Q: What does PBEsol on HSE06 geometries give for the point defect S_O in periclase (MgO) (charge +3, spin 1/2, about C1 symmetry, nucleus: Mg with 5 O at 1.91 to 2.17 Å and 1 S at 2.35 Å, 2.35 Å from the atom with the most spin) (remark: this charge is never the stable one; the isotropic part lacks core polarization)?
A: The isotropic ²⁵Mg hyperfine coupling a is 1.22 MHz and the axial ²⁵Mg hyperfine coupling b (A∥ = a + 2b) is -0.42 MHz.